DFT results

Task: estimate the HSE06 at r²SCAN's lattice result for the C–Si complex (C(O)–Si(Hf)) in monoclinic hafnium(IV) oxide (charge +2, at a 3-fold site of O, C1 symmetry).
Answer: average distance between the defect C atom and 2 neighboring O atoms 1.443 angstrom and average distance between the defect Si atom and 2 neighboring O atoms 1.739 angstrom

Task: estimate the PBEsol at r²SCAN's lattice result for a C interstitial (C(i)) in monoclinic zirconium(IV) oxide (P2_1/c) (charge +2, C1 symmetry).
Answer: average distance between the defect C atom and 2 neighboring O atoms 1.321 angstrom

Task: estimate the HSE06 at r²SCAN's lattice result for the C–O complex (C(Al)–O(i)) in α-aluminum(III) oxide (charge -3, C1 symmetry).
Answer: average distance between the defect C atom and 2 neighboring O atoms 1.251 angstrom and defect bond length d_O-C (shortest) 1.235 angstrom

Task: estimate the PBEsol at r²SCAN's lattice result for a C interstitial (C(i)) in β-gallium sesquioxide (charge +2, C1 symmetry).
Answer: average distance between the defect C atom and 2 neighboring O atoms 1.289 angstrom